TiCu₂Pt₂ [I4/mmm, no. 139]
functional: r2SCAN meta-GGA
energy of formation: -0.31 eV per atom

NaSbS2 [Pm]
functional: PET-OMat-S (machine-learned potential)
energy of formation: -0.66 eV per atom